orthorhombic intermetallic La4Ag6CuNi (space group Fmm2) by r²SCAN -> E_f -0.25 eV per atom
tetragonal intermetallic YPtAu2 (space group I4/mmm) by PBEsol -> E_f -0.79 eV per atom